Calculated properties

## diamond cubic Si, substitutional barium dopant (BaSi), q = +1, S = 1/2, Ba relaxed off-site, no electron-phonon scattering, defect density 1e20 cm⁻³, RTA at 300 K
r2SCAN + T-matrix and Boltzmann transport results
remark: this method missed its lab check on dopants that give free carriers; leaves out scattering by the defect's spin or reorientation; rough, as an atom is too loosely held to be harmonic
phonon frequency (below which 50% of the heat is carried): 3.1 THz
phonon mean free path (below which 50% of the heat is carried): 47 nm

## 3C-SiC (F-43m), F on C's site, charge +2, 1 unpaired electron, no free-carrier scattering, 1e20 defects/cm³, 300 K, relaxation-time approximation
PBEsol (partly with r2SCAN force constants) + T-matrix and Boltzmann transport results
remark: the same calculation in r2SCAN missed its lab check on dopants that give free carriers; the defect's scattering is probably a little low; leaves out scattering by the defect's spin or reorientation; may not be converged in the phonon mesh; from a small supercell, whose images affect the defect strongly; rough, as an atom is too loosely held to be harmonic
phonon frequency (below which 50% of the heat is carried): 4.3 THz
phonon mean free path (below which 50% of the heat is carried): 300 nm

## GaInZnO₄ (R3m, No. 160), iridium replacing indium (IrIn), ordered crystal model, 1E20/cm3 uncharged defects, 300 K, relaxation-time approx.
r2SCAN + T-matrix and Boltzmann transport results
remark: this method missed its lab check; the real, disordered material conducts heat much less well
phonon frequency (below which 50% of the heat is carried): 1.7 THz
phonon mean free path (below which 50% of the heat is carried): 160 nm

## monoclinic HfO₂ (P2₁/c, No. 14), phosphorus replacing oxygen (PO), O site with CN = 3, charge q = +1, P off-site after optimization, akin to a close interstitial–vacancy pair, carrier scattering excluded, defect conc. 1E20/cm³, temperature 300 K, RTA solution
r2SCAN + T-matrix and Boltzmann transport results
remark: this method missed its lab check on dopants that give free carriers; the defect's scattering is probably a little low; the host's anharmonic force constants fit less well than usual
phonon frequency (below which 50% of the heat is carried): 2.1 THz
phonon mean free path (below which 50% of the heat is carried): 36 nm